Simulation summary

Calculations on a vacancy of Zn next to interstitial H in wurtzite ZnO [P63mc] (charge 0, spin 1/2, about C1 symmetry, nucleus: Zn with 4 O at 1.94 to 2.00 Å, 2.0 Å from the atom with the most spin, the higher in isotropic coupling's size of 2 such) with HSE06 yield a quadrupole coupling constant of ⁶⁷Zn of 17.4 MHz, an asymmetry parameter of the electric-field-gradient (EFG) tensor of 0.29, an atomic spin population (Voronoi partitioning) of 0.006 electrons, a s contribution to the site's PAW-sphere spin magnetisation of -0.005 electrons, a net p-electron spin within the atom's projector augmented-wave sphere of -0.006 electrons and an integrated d spin density inside the atomic PAW sphere of 0.017 electrons.